{"compound": "amorphous SiO2 with 4.1 OH per nm²", "system": "reaction O-[C4H12NSi]* + HfCpCl3 → O-Hf(C5H5)Cl2* + [C4H12NSi]Cl (HfCpCl3 = trichloro(cyclopentadienyl)hafnium) at a full inhibitor layer of bis(dimethylamino)dimethylsilane (bound by SiMe2(NMe2)2 + H* → SiC4H12N* + C2H7N; 2.1 per nm²), 1.45 nm² cell", "method": "HSE06-D3(BJ)//r2SCAN+rVV10", "remark": "not checked against measurements; one patch of a glass that a learned potential made; the slab has a lower form", "apparent activation energy relative to the separated reactants [eV]": 1.62, "transition-state energy relative to the adsorbed state [eV]": 2.49, "E(adsorbed products) − E(separated reactants) [eV]": 0.86, "net reaction energy with reactants and products at infinite separation [eV]": 0.19}